Q: What does r2SCAN meta-GGA give for a neutral N vacancy in Ca2Fe2N3 [C2/m]?
A: The change in net spin moment caused by a single vacancy is 1 Bohr magnetons.

Q: What does r2SCAN meta-GGA give for TiV₃ [Fm-3m]?
A: The bulk elastic modulus is 100 GPa.

Q: What does r2SCAN meta-GGA give for Ti₄C₃P [R-3m]?
A: The ΔH_f is -1.0 eV/atom.

Q: What does r2SCAN meta-GGA give for Ni₄Pt₄Ga [I4/mmm]?
A: The mean atomic volume is 13 Å^3/atom.

Task: estimate the r2SCAN+rVV10 result for CaGa4O7 [C2/c] (remark: or more).
Answer: maximum eigenvalue of the hole effective-mass tensor 50 m₀

Task: estimate the r2SCANh result for Pb8Zr7WO24 [Pm-3m].
Answer: mean atomic volume 14 Å^3/atom

Task: estimate the HSE06 hybrid DFT result for Ba₄Sb₄Se₁₁ [Pnnm].
Answer: calculated E_g 1.7 eV

Q: What does r2SCAN meta-GGA give for GaTi₄N₃ (10-10) [P6₃/mmc]?
A: The surface energy γ is 2.0 J/m^2.

Q: What does r2SCAN+rVV10 give for Cr₃Au₅ [Cmmm]?
A: The ρ is 14.48 g/cm³, the formation energy with respect to competing phases is 12 meV per atom, the E_coh is 3.89 eV/atom and the total density of states (TDOS) at E_F is 0.21 per eV per atom.

Task: estimate the r2SCAN+rVV10 result for monoclinic La₂SiO₅.
Answer: ΔH_f -3.7 eV/atom

Task: estimate the r2SCAN meta-GGA result for a neutral Se vacancy in PdAsSe [P213].
Answer: change in net spin moment caused by a single vacancy 0.00 Bohr magnetons

Q: What does r2SCAN meta-GGA give for the (210) surface of Pt2Cu [Pnma]?
A: The surface energy γ is 1.7 J/m^2.

Task: estimate the r2SCAN meta-GGA result for Sr₁₆Ru₁₅O₄₈ (001) [P-1] (remark: on the SrO side of (001), next to O and Sr).
Answer: r²SCAN co-adsorption energy of adjacent H₂ fragments -0.05 eV

Task: estimate the r2SCAN meta-GGA result for Pb5HfTi4O15 [Cm].
Answer: calculated E_g 2.3 eV

Task: estimate the r2SCAN+U result for orthorhombic perovskite YCoO₃.
Answer: mean atomic volume 10 Å^3/atom

Task: estimate the r2SCAN meta-GGA result for the (114) surface of Mg3Al2Ge3 [Pnma] (remark: perhaps lowered by a distortion).
Answer: surface energy γ 0.7 J/m^2